DFT results

* InGaZnO4 (P2/m), Al on Ga's site next to interstitial H, Ga and Zn ordered in rows, charge +1, C1 but nearly Cs symmetry, local vibrational mode: the highest of 4, mainly a stretch of O-H: HSE06 at r2SCAN's lattice harmonic frequency 3746 cm-1
* beta-Si3N4, phosphorus on the nitrogen site (P_N), 6h N site, neutral, P relaxed off the site, averaged over directions: r2SCAN + T-matrix and Boltzmann transport (remark: this method missed its lab check; may not be converged in the phonon mesh; this method makes the pure crystal's conductivity far too high) 300 K lattice thermal conductivity at a defect density of 1E17 cm-3 205 W/(m·K), 300 K lattice thermal conductivity at a defect density of 1E18 cm-3 201 W/(m·K), 300 K lattice thermal conductivity at a defect density of 1E19 cm-3 177 W/(m·K), κL at room temperature with 1 × 10²⁰ defects/cm³ 104 W/(m·K), phononic thermal conductivity at room temperature with 1 × 10²¹ defects per cubic centimetre 43.9 W/(m·K)
* gas-phase reaction Ti(nPr)(NMe2)3 → TiH(NMe2)3 + propene: PBE0-D3(BJ) magnitude of the imaginary frequency at the transition state 122 cm-1, breaking C-H bond length in the transition state 2.016 Å, breaking Ti-C bond length in the transition state 2.507 Å, internuclear distance of the partially formed Ti-H bond in the activated complex 1.733 Å
* amorphous SiO2 surface bearing 4.1 OH groups per nm², tetrakis(tert-butoxo)hafnium adsorbed on a full inhibitor layer of butylphosphonic acid (bound by BuPO3H2 + OH* → PC4H10O3* + H2O; 3.4 per nm²), less one molecule per cell,, 1.45 nm² cell, gas at 10 Pa: transition-state theory on r2SCAN+rVV10 (remark: not checked against measurements; one patch of a glass that a learned potential made; the slab has a lower form; with estimated vibrations) log10 of the equilibrium site occupancy (fraction of sites) by the intact molecule at 250 °C, neglecting reactions -10.6